With PBE+D3(BJ), we obtain for trigonal ordered ZrS0.5SeTe0.5 (P3m1) (-1% uniaxial strain parallel to [1-100]) a V/N of 24.6 Å³ per atom.